r2SCAN run on K₂SnSi₆O₁₅ (#2) finished: electric field gradient V_zz at K = -1.29 ×10²¹ V/m², EFG asymmetry (K) = 0.90, size of the K NMR quadrupolar coupling C_Q = 1.88 MHz, position of the highest-frequency peak in the potassium NQR spectrum = 1.06 MHz, electric field gradient V_zz at Sn = 2.69 ×10²¹ V/m², EFG asymmetry (Sn) = 0.04
r2SCAN run on Pd3Cu3B (Fd-3m) finished: 450 nm reflectance = 57 %, 550 nm reflectance = 62 %, 633 nm reflectance = 57 %, 650 nm reflectance = 57 %
r2SCAN run on Ba₂La₃NpN₆ (#12) finished: magnitude of the Np spin magnetic moment with spin-orbit coupling = 1.27 μ_B, total spin magnetic moment with spin-orbit coupling = 1.47 μB per formula unit
r²SCAN+U run on KPbPuBr₆ (#102) finished: net magnetic moment μ = 0.56 μB/atom
r²SCAN+rVV10 run on CaPuTe₂ (#164) finished: transport spin polarization = -38 %
r2SCAN run on Hf5Zr2Co2Pd (P4/mbm) finished: Im ε_inter at ħω = 3 eV = 15, Im ε_inter at ħω = 5 eV = 9.9
HSE06 run on KTlSiF6 (P312) finished: computed E_g = 6.74 eV
HSE06 run on CrSbI₆ (#5) finished: computed E_g^dir = 1.59 eV, computed band gap including spin-orbit coupling = 1.37 eV